Simulation summary

[LAK on r2SCAN geometries] InGaZnO4 (amorphous, low density, 5.53 g/cm³), O atom (bonded to 3 In and 1 Zn; 3.69 Å from the defect) at interstitial H (charge -1; as H on metal; nearest metals Zn at 1.6 Å, In at 2.0 Å, Zn at 3.2 Å, Zn at 3.3 Å and In at 3.7 Å) (remark: such values missed their lab check; a learned potential made the glass; usually not the lowest form at this charge): oxygen-17 quadrupolar coupling C_Q = -3.02 MHz